r2SCAN run on Tl2Sc4O (I4/mmm) finished: bulk modulus K = 88 GPa
r2SCAN run on Ga2Si2O7 (C2/c) finished: bulk modulus K = 129 GPa
r2SCAN run on Nb4Sn3 (I4/mmm) finished: bulk modulus K = 146 GPa
r2SCAN run on ZrY2N3 (P-3m1) finished: bulk modulus K = 200 GPa